According to ωB97X-D3(BJ), gaseous CrO2(OEt)2⁺ (doublet, cation of: diethoxodioxochromium) (remark: the ion is at best metastable) has a lowest Hirshfeld spin population on one ethoxo ligand of 0.00 and a highest Hirshfeld spin population on one ethoxo ligand of 0.96.